DFT results

Formula; Functional; Result
β-In0.25Ga1.75O3/β-Al0.5In0.25Ga1.25O3 on β-In0.25Ga1.75O3(010); a dielectric-dependent hybrid + SOC; "ΔEc (second layer relative to the first layer) 0.427 eV; theoretical band gap Eg of the first layer 4.75 eV; theoretical band gap Eg of the second layer 5.07 eV"
Cd0.8125Zn0.1875Se/Cd0.8125Mg0.1875S0.5Se0.5 heterojunction, pseudomorphic on InP(001); HSE06 + SOC; "ΔEc (second layer relative to the first layer) 0.173 eV; ΔEv (first layer relative to the second layer) 0.390 eV; theoretical band gap Eg of the first layer 1.46 eV; theoretical band gap Eg of the second layer 2.02 eV"
Cd0.8125Zn0.1875Se/Cd0.5Mg0.5S0.25Se0.5Te0.25 heterojunction, pseudomorphic on InP(001); HSE06 + SOC; "ΔEc (second layer relative to the first layer) 0.557 eV; theoretical band gap Eg of the first layer 1.46 eV; theoretical band gap Eg of the second layer 1.86 eV"
Al0.8125Ga0.1875P0.375Sb0.625/GaSb0.75P0.25 heterojunction, pseudomorphic on InP(001); HSE06 + SOC; "ΔEc (second layer relative to the first layer) 0.00526 eV; ΔEv (first layer relative to the second layer) -0.514 eV; theoretical band gap Eg of the first layer 1.37 eV; theoretical band gap Eg of the second layer 0.858 eV"